Calculated properties

At the HSE level, Al₃As₂Ga₂N₃ (C2, no. 5) shows an alloy formation enthalpy from the C2 parent compounds Ga₅N₃As₂ and Al₅N₃As₂ of 33.62 meV per atom.

According to GGA-PBEsol, a (110) slab of IrNb₂Pd (≈8-Å-thick layer) has a cell length a of 3.968 Å, a unit-cell parameter b of 7.961 Å, an average nearest-neighbor distance of 2.678 Å and a thickness excluding van der Waals radii of 5.949 Å.

At the r²SCAN level, Ni3Pd5Se8 (C2/m) shows an average volume per atom of 18 Å³/atom.

According to GGA-PBEsol, Rh₂W (I4₁/amd, no. 141) has an electronic density of states near the Fermi level (within about 0.4 eV) of 0.781 states/eV per atom.